Calculations on Rh/1T-SnS2 monolayer (single adatom) with r2SCAN+rVV10 yield a d_min(adatom–S) at the lowest-energy adsorption site of 2.28 Å, a zad − z_top(clean) at the lowest-energy site of 0.16 Å, a net atomic charge from Bader analysis at the most stable site of 0.16 e and a magnitude of the adatom's Hirshfeld magnetic moment (spin only) at the lowest-energy site of 0.56 μ_B.
Calculations on Ru single adatom on one-layer WS2, 3% biaxial stretch with r2SCAN+rVV10 yield a shortest interatomic distance to S at the top of the lowest hopping barrier of 2.22 Å, a height above the topmost atom of the clean surface at the saddle point of the lowest-barrier hop of 1.22 Å, a Bader charge at the saddle point for the most favorable hop of 0.45 e and a Hirshfeld spin moment (absolute value) of the diffusing adatom at the top of the lowest hopping barrier of 1.66 μ_B.
With r2SCAN+rVV10, we obtain for a single Sn adatom on monolayer 1T-ZrS2 (remark: may depend on the cell and k-mesh) a d_min(adatom–S) at the lowest-energy adsorption site of 2.60 Å, a zad − z_top(clean) at the lowest-energy site of 1.57 Å, a net atomic charge from Bader analysis at the most stable site of 1.10 e and a magnitude of the adatom's Hirshfeld magnetic moment (spin only) at the lowest-energy site of 0.01 μ_B.